Calculated properties

Langmuir–Hinshelwood step cyclo[CCCH₂CHCCHCH₂CH](a) + O(a) → cyclo[CCCHCH₂CHCCHCH](a) + OH(a) over Pt(111) by RPBE//rev-vdW-DF2 (remark: not checked against measurements) → reaction energy (each species adsorbed separately) 0.12 eV
4H-SiC(0001), with one H on each top Si atom, etch step (*C)3Si• + Br2(g) → (*C)3SiBr + Br(g) (the dangling bond taking Br from Br2), 0.98 nm² cell by RPBE//r²SCAN+rVV10 (remark: not checked against measurements; on the hexagonally stacked one of this polytype's two terraces; without the halogen atom's spin-orbit coupling) → reaction energy (from the separated reactants to the separated products) -1.37 eV, reaction energy (from the separated reactants to the adsorbed products, before desorption) -1.51 eV